DFT-r2SCAN predicts that tetragonal Ca₄Zn (I4/mmm) has a states at the Fermi level of 1.04 per eV per atom. DFT-r2SCAN predicts that tetragonal CaSc₄Ag₅ (P4/mmm) has a states at the Fermi level of 0.67 per eV per atom. DFT-r2SCAN gives orthorhombic In₄Ga₅Bi (Pmmn) a states at the Fermi level of 0.36 per eV per atom. DFT-r2SCAN predicts that hexagonal Ti₂CoGa₃ (P6₃/mmc) has a states at the Fermi level of 0.39 per eV per atom. DFT-r2SCAN gives tetragonal Hf₂PdAg₃ (P4mm) a states at the Fermi level of 0.26 per eV per atom. DFT-r2SCAN predicts that orthorhombic La₂RuPd (Amm2) has a states at the Fermi level of 0.43 per eV per atom. DFT-r2SCAN predicts that tetragonal ScMg₂Sb (P4/mmm) has a states at the Fermi level of 0.52 per eV per atom. DFT-r2SCAN gives MgRhIn2 (Cmcm) a states at the Fermi level of 0.35 per eV per atom. r2SCAN+rVV10 gives tetragonal Ba₂Sr₅Bi₃P₂ (I4/mmm) a states at the Fermi level of 0.36 per eV per atom. DFT-r2SCAN gives orthorhombic PrPdSn (Pnma) a states at the Fermi level of 0.65 per eV per atom. DFT-r2SCAN predicts that rhombohedral Sc₃Zr₂N₄ (R-3m) has a states at the Fermi level of 0.32 per eV per atom. DFT-r2SCAN predicts that monoclinic PtAu₅ (C2/m) has a states at the Fermi level of 0.31 per eV per atom. DFT-r2SCAN gives trigonal La₃Zn₂Al (P-3m1) a states at the Fermi level of 1.06 per eV per atom. DFT-r2SCAN predicts that hexagonal Zr₅Sn₃Te (P6₃/mcm) has a states at the Fermi level of 0.32 per eV per atom. DFT-r2SCAN gives tetragonal La₂Rh₃IrAs₄ (P-4m2) a states at the Fermi level of 0.54 per eV per atom. DFT-r2SCAN predicts that SrPd3Sn (Imma) has a states at the Fermi level of 0.44 per eV per atom. DFT-r2SCAN predicts that Y4PtZn (F-43m) has a states at the Fermi level of 0.80 per eV per atom. DFT-r2SCAN gives monoclinic Sc₈CoGa₂ (C2/m) a states at the Fermi level of 0.80 per eV per atom. DFT-r2SCAN gives tetragonal MgAgAu₁₄ (P4/mmm) a states at the Fermi level of 0.27 per eV per atom. DFT-r2SCAN predicts that hexagonal Y₃IrAl₃SnSi (P-6) has a states at the Fermi level of 0.24 per eV per atom. DFT-r2SCAN predicts that monoclinic Ba₃Cu₄As₄ (C2/m) has a states at the Fermi level of 0.16 per eV per atom. DFT-r2SCAN gives monoclinic Mg₆CuIn₃ (P2₁/m) a states at the Fermi level of 0.37 per eV per atom. DFT-r2SCAN predicts that orthorhombic YAu₇Zn₅ (Imm2) has a states at the Fermi level of 0.32 per eV per atom. r2SCAN+rVV10 gives monoclinic Y₆CTe₃Se₂ (C2/m) a states at the Fermi level of 0.40 per eV per atom. DFT-r2SCAN predicts that G-phase Nb₆Fe₁₆Si₇ has a states at the Fermi level of 0.60 per eV per atom. DFT-r2SCAN gives tetragonal Ni₅SiB (P4/mmm) a states at the Fermi level of 0.69 per eV per atom. DFT-r2SCAN gives monoclinic Ca₂Fe₁₂As₇ (Pm) a states at the Fermi level of 0.41 per eV per atom. DFT-r2SCAN gives tetragonal Ca₃Au₂Ga (P4/mmm) a states at the Fermi level of 0.59 per eV per atom. DFT-r2SCAN predicts that Ag6RhF12 (R-3) has a states at the Fermi level of 0.30 per eV per atom. r2SCAN+rVV10 predicts that monoclinic Ba₂MgIn₂Bi₄ (C2/m) has a states at the Fermi level of 0.24 per eV per atom. DFT-r2SCAN predicts that tetragonal AgGaAl₅ (P4/mmm) has a states at the Fermi level of 0.41 per eV per atom. DFT-r2SCAN predicts that orthorhombic BaAu₂Zn₅ (Immm) has a states at the Fermi level of 0.42 per eV per atom.